First-principles data

[transition-state theory on r2SCAN+rVV10] amorphous Al2O3 with 7.2 OH per nm², Mo(C6H6)2 adsorbed on a full inhibitor layer of (dimethylamino)trimethylsilane (bound by SiMe3(NMe2) + H* → SiC3H9* + C2H7N; 2.7 per nm²), less one molecule per cell,, 1.11 nm² cell (remark: not checked against measurements; a structure isn't fully relaxed; one patch of a glass that a learned potential made; the slab has a lower form; with estimated vibrations): Arrhenius activation energy of molecular desorption (250 °C) = 0.89 eV, log10 of the prefactor of molecular desorption in s⁻¹ (250 °C) = 16.4, log10 of the rate constant of molecular desorption in s⁻¹ (150 °C) = 5.8, log10 of the rate constant of molecular desorption in s⁻¹ (250 °C) = 7.9, log10 of the rate constant of molecular desorption in s⁻¹ (350 °C) = 9.2
[transition-state theory on ωB97M-V//r2SCAN+rVV10] amorphous SiO2 with 4.1 OH/nm², Mo(CO)6 adsorbed, 1.45 nm² of surface per supercell (remark: not checked against measurements; one patch of a glass that a learned potential made; the slab has a lower form): Arrhenius activation energy of molecular desorption (250 °C) = 0.67 eV, log10 of the rate constant of molecular desorption in s⁻¹ (150 °C) = 9.6, log10 of the rate constant of molecular desorption in s⁻¹ (250 °C) = 11.1, log10 of the rate constant of molecular desorption in s⁻¹ (350 °C) = 12.2, log10 of the rate constant of molecular desorption in s⁻¹ (450 °C) = 12.9
[transition-state theory on r2SCAN+rVV10] W(110) (clean surface), (cyclopentadienyl)tris(dimethylamido)hafnium adsorbed on a full inhibitor layer of butanethiol (bound by BuSH → C4H9* + S* + ½ H2; 2.7 per nm²), 1.48 nm² of surface per supercell (remark: not checked against measurements; with estimated vibrations): Arrhenius activation energy of molecular desorption (250 °C) = 0.80 eV, log10 of the prefactor of molecular desorption in s⁻¹ (250 °C) = 19.1, log10 of the rate constant of molecular desorption in s⁻¹ (150 °C) = 9.5, log10 of the rate constant of molecular desorption in s⁻¹ (250 °C) = 11.4, log10 of the rate constant of molecular desorption in s⁻¹ (350 °C) = 12.6
[transition-state theory on rev-vdW-DF2//r2SCAN+rVV10] Ru(0001) (clean surface), MoO2Cl2 adsorbed on a full inhibitor layer of pyridine (bound by pyridine → pyridine*; 2.5 per nm²), 1.57 nm² of surface per supercell (remark: not checked against measurements; the inhibitors move aside, over an unknown barrier; with estimated vibrations): Arrhenius activation energy of molecular desorption (400 °C) = 1.74 eV, log10 of the rate constant of molecular desorption in s⁻¹ (250 °C) = 0.6, log10 of the rate constant of molecular desorption in s⁻¹ (400 °C) = 4.4, log10 of the rate constant of molecular desorption in s⁻¹ (550 °C) = 6.7
[transition-state theory on ωB97M-V//r2SCAN+rVV10] amorphous Si3N4 with surface densities of 4.3 NH2 and 4.3 NH per nm², butylsilane adsorbed, 1.16 nm² of surface per supercell (remark: not checked against measurements; one patch of a glass that a learned potential made; the slab has a lower form): Arrhenius activation energy of molecular desorption (250 °C) = 0.66 eV, log10 of the rate constant of molecular desorption in s⁻¹ (150 °C) = 9.5, log10 of the rate constant of molecular desorption in s⁻¹ (250 °C) = 11.0, log10 of the rate constant of molecular desorption in s⁻¹ (350 °C) = 12.0, log10 of the rate constant of molecular desorption in s⁻¹ (450 °C) = 12.7
[transition-state theory on rev-vdW-DF2//r2SCAN+rVV10] Cu(111) (clean surface), (cyclopentadienyl)tris(dimethylamido)hafnium adsorbed on a full inhibitor layer of pyrrole (bound by pyrrole → C4H4N* + ½ H2; 4.0 per nm²), less one molecule per cell,, 1.48 nm² of surface per supercell (remark: not checked against measurements; with estimated vibrations): Arrhenius activation energy of molecular desorption (250 °C) = 0.84 eV, log10 of the rate constant of molecular desorption in s⁻¹ (150 °C) = 9.1, log10 of the rate constant of molecular desorption in s⁻¹ (250 °C) = 11.0, log10 of the rate constant of molecular desorption in s⁻¹ (350 °C) = 12.3
[transition-state theory on optB88-vdW//r2SCAN+rVV10] Mo(110) (clean surface), MoO2Cl2 adsorbed on a full inhibitor layer of HCOOH (bound by HCOOH → CHO2* + ½ H2; 7.2 per nm²), less one molecule per cell,, 1.54 nm² of surface per supercell (remark: not checked against measurements; with estimated vibrations): Arrhenius activation energy of molecular desorption (400 °C) = 1.81 eV, log10 of the rate constant of molecular desorption in s⁻¹ (250 °C) = 0.7, log10 of the rate constant of molecular desorption in s⁻¹ (400 °C) = 4.6, log10 of the rate constant of molecular desorption in s⁻¹ (550 °C) = 7.1
[transition-state theory on optB88-vdW//r2SCAN+rVV10] TiN(100) (clean surface), HCOOH adsorbed, 1.16 nm² of surface per supercell (remark: not checked against measurements): Arrhenius activation energy of molecular desorption (250 °C) = 1.04 eV, log10 of the rate constant of molecular desorption in s⁻¹ (150 °C) = 4.7, log10 of the rate constant of molecular desorption in s⁻¹ (250 °C) = 7.1, log10 of the rate constant of molecular desorption in s⁻¹ (350 °C) = 8.7, log10 of the rate constant of molecular desorption in s⁻¹ (450 °C) = 9.8
[transition-state theory on HSE06-D3(BJ)//r2SCAN+rVV10] hydroxylated monoclinic ZrO2(-111), with 4.5 bridging OH per nm², bis(ethylcyclopentadienyl)ruthenium adsorbed on a full inhibitor layer of butanethiol (bound by BuSH + OH* → C4H9S* + H2O; 3.0 per nm²), less one molecule per cell,, 1.33 nm² cell (remark: not checked against measurements; with estimated vibrations): Arrhenius activation energy of molecular desorption (250 °C) = 1.20 eV, log10 of the rate constant of molecular desorption in s⁻¹ (150 °C) = 3.9, log10 of the rate constant of molecular desorption in s⁻¹ (250 °C) = 6.7, log10 of the rate constant of molecular desorption in s⁻¹ (350 °C) = 8.5
[transition-state theory on ωB97M-V//r2SCAN+rVV10] (3 NH2 + 1 NH3) per 4 top Al atoms on AlN(0001), trichloro(cyclopentadienyl)hafnium adsorbed, 1.00 nm² of surface per supercell (remark: not checked against measurements; the polar slab has an unscreened field): Arrhenius activation energy of molecular desorption (250 °C) = 0.64 eV, log10 of the rate constant of molecular desorption in s⁻¹ (150 °C) = 9.8, log10 of the rate constant of molecular desorption in s⁻¹ (250 °C) = 11.3, log10 of the rate constant of molecular desorption in s⁻¹ (350 °C) = 12.3, log10 of the rate constant of molecular desorption in s⁻¹ (450 °C) = 13.0
[transition-state theory on optB88-vdW//r2SCAN+rVV10] amorphous TiO2 with 4.1 OH per nm², butanethiol adsorbed, 1.46 nm² cell (remark: not checked against measurements; one patch of a glass that a learned potential made): Arrhenius activation energy of molecular desorption (250 °C) = 1.11 eV, log10 of the rate constant of molecular desorption in s⁻¹ (150 °C) = 4.4, log10 of the rate constant of molecular desorption in s⁻¹ (250 °C) = 6.9, log10 of the rate constant of molecular desorption in s⁻¹ (350 °C) = 8.6, log10 of the rate constant of molecular desorption in s⁻¹ (450 °C) = 9.8
[transition-state theory on rev-vdW-DF2//r2SCAN+rVV10] bare C54-TiSi2(001), MoCl5 adsorbed on a full inhibitor layer of butanal (bound by butanal → C4H7O* + H*; 3.8 per nm²), less one molecule per cell,, 1.57 nm² cell (remark: not checked against measurements; a better pose may have been missed; the slab has a lower form; with estimated vibrations): Arrhenius activation energy of molecular desorption (400 °C) = 1.58 eV, log10 of the rate constant of molecular desorption in s⁻¹ (250 °C) = 4.1, log10 of the rate constant of molecular desorption in s⁻¹ (400 °C) = 7.5, log10 of the rate constant of molecular desorption in s⁻¹ (550 °C) = 9.7
[transition-state theory on HSE06-D3(BJ)//r2SCAN+rVV10] Cu2O(100) with 5.6 bridging OH per nm² (a model of copper's native oxide), bis(ethylcyclopentadienyl)ruthenium adsorbed on a full inhibitor layer of butanethiol (bound by BuSH + OH* → C4H9S* + H2O; 5.6 per nm²), less one molecule per cell,, 1.43 nm² cell (remark: not checked against measurements; with estimated vibrations): Arrhenius activation energy of molecular desorption (250 °C) = 0.56 eV, log10 of the rate constant of molecular desorption in s⁻¹ (150 °C) = 11.5, log10 of the rate constant of molecular desorption in s⁻¹ (250 °C) = 12.8